{"compound": "a Si vacancy with 2 N in place of 2 C beside it near the interface of nitrided SiO2 on the polar faces of 4H-SiC", "system": "3.2 Å into the 4H-SiC from interface 1, the Si face, (0001), of 4H-SiC against nitrided SiO2", "method": "hybrid DFT (HSE06)", "remark": "one site in one model", "spin-only total magnetic moment of the supercell, charge state -2 [μB]": 0.00}